TASK gives CsK$_{2}$Au$_{3}$ in P4/mmm, #123 a m$_{e}$* of 0.31 mₑ.
DFT-r2SCAN gives SnZn3Se2Te2 in Amm2 a m$_{e}$* of 0.32 mₑ.
r2SCAN+D3(BJ)+SOC gives Cs$_{2}$LiRhCl$_{6}$ in P-3m1, #164 (remark: doubtful) a m$_{e}$* of 1.99 mₑ.
rVV10 predicts that MoGaOCl$_{4}$ in C2, #5 (remark: doubtful) has a m$_{e}$* of 1.85 mₑ.
DFT-PBEsol gives ScAsO$_{3}$ in R3m, #160 a m$_{e}$* of 1.10 mₑ.
DFT-PBEsol predicts that BaSrZnTeO$_{6}$ in Cm, #8 has a m$_{e}$* of 0.31 mₑ.
r2SCAN+D3(BJ) predicts that Na$_{3}$TlI$_{4}$ in Cmmm, #65 has a m$_{e}$* of 0.48 mₑ.
DFT-PBEsol gives Cs2LiIrCl6 in P-3m1 (remark: doubtful) a m$_{e}$* of 1.56 mₑ.